At the HISS level, near-interface Sn_Ga in an a-HfO2/a-InGa3Zn2O8 stack (0.4 Å into the amorphous InGa3Zn2O8 from interface 2, at a site bonded to 4 O) (remark: one site in one model; a metastable level in HSE06; the glass itself may hold the carrier; not converged with the cell's size; the same calculation in HSE06 missed its lab check) shows an ε(0/-1) − E_VBM, a-InGa3Zn2O8 of 3.52 eV. At the HSE level, N_i point defect near the interface of a-Al2O3 on a-InGa3Zn2O8 (0.7 Å into the amorphous InGa3Zn2O8 from interface 2, bonded to 1 In + 2 O at charge +3, bonded to 1 Ga + 1 O + 2 Zn at charge -1) (remark: one site in one model; includes a wider rearrangement of the stack; not converged with the cell's size; this method missed its lab check) shows an ε(+3/+2) − E_VBM, a-InGa3Zn2O8 of 1.73 eV, a CTL (+3/+2) depth below the a-InGa3Zn2O8 CBM of 1.13 eV, an ε(+3/+2) − E_VBM, a-Al2O3 of 1.35 eV and a CTL (+3/+2) depth below the a-Al2O3 CBM of 4.09 eV.